Crystal  Space group  Functional  Atomic volume [Å³ per atom]
rhombohedral Zr2W2C3  R3m, No. 160  GGA-PBEsol  12
hexagonal Sc2Tl  P63/mmc, No. 194  PET-MAD-S 1.6 (machine-learned potential)  23